| Compound | Case | Method | Eckart transmission coefficient for the highest-energy transition state at 100 °C | Eckart transmission coefficient for the highest-energy transition state at 200 °C | Eckart transmission coefficient for the highest-energy transition state at 300 °C | Eckart transmission coefficient for the highest-energy transition state at 400 °C |
|---|---|---|---|---|---|---|
| gas-phase abstraction Ir(acac)(CO)2 + H → Ir(CH3C(O)CHC(CH2)O)(CO)2 + H2 | acac: acetylacetonate | ωB97M-V//ωB97X-D3(BJ) | 4.7 | 2.6 | 1.9 | 1.6 |
| gas-phase ligand exchange between Al(C₂H₅)₃ and Si₂H₆ to form AlH(C₂H₅)₂ and CH₃CH₂SiH₂SiH₃ | - | ωB97M-V//ωB97X-D3(BJ) | 1.1 | 1 | 1 | 1 |
| gas-phase oxidative addition Rh(C2H4)Cp + H2O → RhH(C2H4)Cp(OH) | - | ωB97M-V//ωB97X-D3(BJ) | 2.2 | 1.6 | 1.4 | 1.3 |
| gas-phase reaction In(CH₃)₃ + HI → In(CH₃)₂I + CH₄ | - | ωB97M-V//ωB97X-D3(BJ) | 1.3 | 1.2 | 1.1 | 1.1 |